HSE06 gives the (100) surface of ScAuAg in P4/nmm (5.3 Å film) a calculated E$_g$ of 0.00 eV.
HSE06 predicts that a (11-20)-cut slab of iridium monoboride (IrB) (about 14 Å thick, with Ni for the outermost Ir) has a calculated E$_g$ of 0.00 eV.
LDA predicts that BeSiP$_2$ in I-42d, No. 122 has a calculated E$_g$ of 1.05 eV.
HSEsol gives Ti$_2$VMo$_2$ (0001) in R-3m, No. 166 (9.0 Å film) a calculated E$_g$ of 0.00 eV.
r²SCAN+D3(BJ) gives an atomically thin sheet of Ga$_6$Te$_3$SeS$_2$ in Cm, No. 8 (1 layer) a calculated E$_g$ of 2.01 eV.
DD-PBE0 predicts that ordered Ga$_{0.25}$Al$_{0.75}$As$_{0.5}$Sb$_{0.5}$ in Cm, No. 8 has a calculated E$_g$ of 0.93 eV.
r²SCAN predicts that Ti$_3$Cu$_4$Al$_2$ (11-20) in P-3m1, No. 164 (4.2 Å film) has a calculated E$_g$ of 0.00 eV.
HSE06 gives La$_3$Bi$_2$Te (11-20) in P-3m1, No. 164 (9.2 Å film) a calculated E$_g$ of 0.00 eV.
HSE06 predicts that Sr$_2$LaAg$_6$ in P6/mmm, No. 191 has a calculated E$_g$ of 0.00 eV.
HSE06 gives LaIrAl$_2$ (11-20) in R3m, No. 160 (8.7 Å film) a calculated E$_g$ of 0.00 eV.
HSE06 predicts that LuScCu$_2$O$_2$SeS in Imm2, No. 44 has a calculated E$_g$ of 2.45 eV.
HSE06 gives BaSbAs$_2$ in C2/m, No. 12 a calculated E$_g$ of 0.00 eV.
HISS gives Pb$_2$CdSnTe$_4$ in R3m, No. 160 a calculated E$_g$ of 0.60 eV.
HSE06 predicts that VFe2Zn3 in P4/mmm has a calculated E$_g$ of 0.00 eV.
HSE06 predicts that MgPt$_2$In (100) in I4/mmm, No. 139 (4.2 Å film) has a calculated E$_g$ of 0.00 eV.
HSE06 gives the (110) surface of Co3Zn in P4/mmm (5.3 Å film) a calculated E$_g$ of 0.00 eV.